P21/c monoclinic phase of ZrO₂ with Ba dopants on 6.25% of cation sites and Nb co-dopants on 12.5%, stress-free, Zr₂₆Nb₄Ba₂O₆₄ SQS supercell, one configuration; r2SCAN+rVV10; monoclinic cell angle 98.4 °; cell volume normalized per cation site 35.61 Å³
monoclinic (P21/c) Hf0.5Zr0.5O2 with Na on 6.25% of the cation sites and compensating vacancies on 4.69% of the O sites, stress-free, one quasi-random Hf15Zr15Na2O61 cell; r2SCAN+rVV10; monoclinic cell angle 99.2 °; cell volume normalized per cation site 34.86 Å³
monoclinic (P21/c) ZrO2 with Mg on 6.25% of the cation sites and Mo on 6.25% of the cation sites, stress-free, one quasi-random Zr28Mg2Mo2O64 cell; r2SCAN+rVV10; monoclinic cell angle 99.0 °; cell volume normalized per cation site 34.60 Å³